We ran HSE on Hf on Al's site next to Y on Al's site in wurtzite AlN (space group P63mc) (charge -1, spin 1, about Cs symmetry, nucleus: N with 2 Al at 1.80 Å, 1 Hf at 2.12 Å and 1 Y at 2.20 Å, 2.12 Å from the atom with the most spin) and found that its isotropic ¹⁴N hyperfine coupling a is -0.66 MHz, its axial ¹⁴N hyperfine coupling b (A∥ = a + 2b) is -0.98 MHz, its quadrupole coupling eQVzz/h of ¹⁴N is -1.00 MHz, its field-gradient asymmetry η is 0.08, its net spin on the atom (in its Voronoi cell) is 0.118 electrons and its net p spin on the atom (in its PAW sphere) is 0.021 electrons.